Calculated properties

H-covered Ru(0001) (θ = 1 ML, fcc sites), Al atom (bonded to 3 H and N, and to 3 Ru of the surface) of intact adsorbed AlH3(NMe3), areal coverage of 0.99 per square nanometer | RPBE ΔSCF on r2SCAN+rVV10 geometries (remark: not checked against measurements) | core-level Al 2p3/2 binding-energy shift (relative to Al bonded to 3 H and N in gaseous AlH3(NMe3), after adding the adsorbate-free surface's work function) -0.46 eV
α-cristobalite SiO2(101) surface with 4.9 single silanol groups per nm², band of the Si-O stretch of O bonded to Ru and Si (one mode per cell) at the reacting site before the step O-Ru(EtCp)* + N2H4 → O-Ru(NHNH2)* + EtCpH (earlier: Ru(EtCp)(dmpd) binds at O-H and loses dmpd as Hdmpd; dmpd = 2,4-dimethylpentadienyl), cell covering 1.6 square nanometres | r2SCAN+rVV10 | mean length of the bonds involved in the stretch 1.591 angstrom | k_∥ (Cartesian, interatomic, along the bond) 31.1 eV/Å² | band composition (share of the assigned motion) 60 %
ordered In0.25Al0.75P (P-43m), point defect Pt_Al, atomically ordered alloy | DD-RSH-CAM | PL FWHM (300 K, hole capture, initial charge -1) 0.27 eV
amorphous oxide with a metal composition of In:Ga:Zn = 4:1:1, O atom (bonded to 2 In and 1 Ga; 3.18 Å from the defect) at interstitial H (charge -1; as H on metal; nearest metals In at 1.8 Å, In at 3.1 Å, In at 3.4 Å, In at 3.5 Å and In at 3.5 Å) | r²SCAN (remark: not checked against measurements; a learned potential made the glass; usually not the lowest form at this charge; without the cell's charged background, about 0.2 eV higher per unit of positive charge; with the core hole its sign may differ) | initial-state O 1s core-level binding energy shift relative to the O average in the defect-free film -0.21 eV | initial-state chemical shift of the O 1s XPS binding energy from the same atom's defect-free value -0.18 eV
4H-SiC (P63mc), (S_C–B_Si) defect complex, 4H polytype, charge 0, spin 1/2, on the hexagonal site of C and the hexagonal site of Si, about Cs symmetry, nucleus: S with 1 B at 2.09 Å and 3 Si at 2.18 to 2.23 Å, part of the defect, 2.23 Å from the atom with the most spin | r2SCAN on HSE06 geometries (remark: the cell is far too small for this state; sensitive to the k-mesh) | C_Q(³³S) 2.87 MHz | spin density integrated over the atom's Voronoi cell 0.023 electrons
hydroxylated alpha-Al2O3 (0001) carrying 15.3 × 10¹⁴ bridging OH/cm², gain peak (mostly the O-H stretch of OH bonded to two Al) in the infrared difference spectrum (after less before, reacting groups only, field normal to the surface, 20 cm-1 line width) of the step O-H* + (O)2MoF4* → (O)3MoF3* + HF (earlier: MoF6 binds at O-H and loses F as HF, then the grafted group loses F as HF to another O-H), cell covering 1.4 square nanometres | r2SCAN+rVV10 (remark: such values missed their lab check in r2SCAN+rVV10; the product may have lower forms) | vibrational frequency in the harmonic approximation 3831 cm^-1
aqueous cleavage of the Zn-O bond of Zn(OH)(H2O)2-OGa(OH)2(H2O) (a cluster model of an oxide of In, Ga, Zn or Sn, such as IGZO or ITO) by HF with H3O⁺, microsolvated by 3 additional H2O, c(preassociated etchant) = 1 mol/L, entering ligand first adds to the metal center | B3LYP-D4/C-PCM (remark: this method missed its lab check; the metal has fewer neighbors than in many solids, so may react far more easily than its film; the metal may hold too few waters; ωB97M-V's barriers on metals are below measured ones; forms with a further bridge, which can be much lower, were left out) | free energy rise between the two structures that determine the ωB97M-V barrier (25 °C) 31.2 kJ/mol
CuAl2 (I4/mcm), K on Cu's site | optB86b-vdW on r2SCAN geometries (remark: not checked against measurements) | defect formation energy of dissolved K, chemical potentials fixed by bulk K and bulk Cu 4.81 eV
SrTiO3 glass, reaction Sr-O + HF → Sr-F + H-O of one molecule with one Sr-O bond, averaged over 3 representative bonds | rev-vdW-DF2 on r2SCAN+rVV10 geometries (remark: the same calculation in r2SCAN+rVV10 missed its lab check on reaction energies; a learned potential made the glass; the search is unsure in glasses with a metal; at some sites the attacked bond doesn't fully break) | reaction energy ΔE referenced to the isolated molecule and the bare glass, negative if favorable -0.74 eV
monoclinic ZrO2 (P21/c), Nb on Zr's site next to interstitial O, charge -1, atom: O with 1 Nb at 2.01 Å, 2 Zr at 2.18 to 2.25 Å and 5 O at 2.30 to 2.59 Å, part of the defect | PBEsol ΔSCF on r2SCAN geometries (remark: such values missed their lab check) | O 1s core-level binding energy shift relative to the average over O sites in the perfect crystal -0.79 eV
zinc-blende CdTe (F-43m), Na on Cd's site next to interstitial H, charge 0, C3v symmetry | r²SCAN | H-Te bond distance at the defect in the 64-site cell with one k-point 1.663 angstrom | average Na–Te bond length (3 bonds of the defect Na, 64-site supercell, single k-point) 2.996 angstrom | total spin moment m_spin 0 μ_B
isolated Bi adatom on Rh(100) | r2SCAN+rVV10 (remark: the program warned about an electronic state) | d_TS(ad–Rh), shortest, lowest-barrier hop 2.57 angstrom | adatom height at the transition state of the easiest hop, relative to the clean surface's outermost atom 2.16 angstrom | net Bader charge at the saddle point of the lowest-energy hopping path 0.43 e | abs(m_s) of the adatom from Hirshfeld partitioning, saddle point of the lowest-barrier hop 0.00 μ_B
amorphous Ga-Zn oxide (Ga:Zn = 2:1), O atom (neighbours Ga at 1.79 Å (which has 4 O), Ga at 1.88 Å (4 O), Zn at 1.94 Å (4 O)), defect-free, quenched sample 8 | LAK ΔSCF on r2SCAN geometries (remark: not checked against measurements; a learned potential made the glass) | O 1s XPS binding energy shift vs. the mean over O atoms in the defect-free film -0.05 eV
zinc-blende GaAs (F-43m), Li on Ga's site, charge -2, Td symmetry, atom: the defect's Li, with 4 As as neighbours | r²SCAN | highest single-atom vibrational wavenumber with all other atoms frozen 436 cm^-1 | ν̃_E (intermediate-stiffness axis, all other atoms fixed) 436 cm^-1 | lowest vibrational wavenumber from the single-atom partial Hessian (all other atoms frozen) 436 cm^-1
ligand exchange V(N(CH3)2)4 + AlH3 → VH(N(CH3)2)3 + AlH2(N(CH3)2) in the gas phase | PW6B95-D3(BJ)//ωB97X-D3(BJ) (remark: not checked against measurements) | enthalpy of TS 1 of 2 at 298 K relative to the separated reactants, doublet surface -21.2 kJ/mol
reaction Co(tmeda)Cl2* → Co(tmeda)Cl* + Cl* on Co/Si-terminated CoSi(100) precovered with 5.1 CH3 per nm², 1.56 nm² cell, tmeda: tetramethylethylenediamine | harmonic transition-state theory on RPBE//rev-vdW-DF2 (remark: the barrier may be too high, as the path starts above the reactants' lowest state; may be too fast, as any rise to the separated fragments isn't counted) | log10 of the reactive sticking probability at 300 °C, assuming no blocking by the layer -21.9
baddeleyite-type HfO2, (Sr_Hf–Nb_Hf) defect complex, energetically preferred configuration in each charge state | HSE (remark: not checked against measurements) | V_rel (q = -1, E_F = VBM) 9.5 Å3 | ΔV_rel (q = -1, E_F = E_C) 9.4 Å3 | biaxial strain coefficient of the formation energy ((001) plane, tensile strain positive) in charge state -1, Fermi energy at the valence-band maximum -228 meV/% | strain coefficient of the formation energy for uniaxial stress along [100], tension positive, charge state q = -1, E_F = VBM -107 meV/%
Al8SbAs7 (F-43m), H on Sb's site, an ordered alloy | DD-RSH-CAM (remark: a further charge may be stable) | highest stable charge state 2 e
wurtzite GaN (P63mc), (F_i–Zn_Ga) defect complex, charge state -1, Cs symmetry | r²SCAN | d(F–Zn) at the defect 1.968 angstrom | total spin moment m_spin 1 μ_B
TiN(001)/m-HfO2(010)/TiN(001) stack, O atom (bonded to 1 Si at 1.68 Å, 2 Hf at 2.18 to 2.26 Å and 1 Ti at 2.34 Å; bonded to the added Si; 2.3 Å into the monoclinic HfO2(010) from the electrode's outer plane) at Si on Hf's site (3.1 Å into the monoclinic HfO2(010) from the electrode's outer plane) in a stack | r²SCAN (remark: one small model of the interface; the stack has a lower, rebuilt form; includes a wider rearrangement of the stack) | q_Bader(O) in the ground state -1.57 e | screening charge (electrons gained) on the core-hole atom in bands within roughly 1 eV of E_F -0.01
isolated Sb adatom on Hf(0001) | transition-state theory on RPBE with PBEsol's prefactor (remark: the same calculation in r2SCAN+rVV10 missed its lab check on barriers; the slab's magnetism may be an artefact) | per-path rate constant for hopping in the lowest-barrier direction at 25 °C 1.1e+10 s⁻¹ | per-path rate constant for hopping in the lowest-barrier direction at 100 °C 3e+10 s⁻¹
polar o-HfO2 with 6.25% of the cations replaced by Lu and 1.56% of the O sites left vacant as compensation, (001) epitaxial film, -2% biaxial strain, alloy modeled by one Hf30Lu2O63 SQS | r2SCAN+rVV10 (remark: not checked against measurements) | theoretical band gap E_g (counting any defect levels) 3.75 eV
TiO2(101) (anatase, clean surface), surface Ti atom (bonded to 4 O, and to 2 F of the adsorbate; 0.8 Å below the adsorbate-free surface's top heavy atom) beside reacted NF3 (split into NO (with O from the slab, with no bond to the surface) and 3 × F (on Ti)), areal coverage of 0.86 per square nanometer | HSE06 ΔSCF on r2SCAN+rVV10 geometries (remark: its lab check passed, but had no case like this; other products may be lower; less sure for a transition metal in a compound) | Ti 2p3/2 binding energy shift relative to the substrate peak 0.48 eV
an O vacancy with added F near the interface of amorphous Al2O3 on SnO(001), 2.7 Å into the SnO from interface 1 | TASK (remark: one site in one model; one charge is only metastable; its depth differs with its charge; the same calculation in HSE06 missed its lab check) | thermodynamic charge transition level ε(+1/0) referenced to the SnO valence band maximum 0.70 eV | thermodynamic charge transition level ε(+1/-1) referenced to the SnO valence band maximum 0.66 eV | thermodynamic charge transition level ε(0/-1) referenced to the SnO valence band maximum 0.61 eV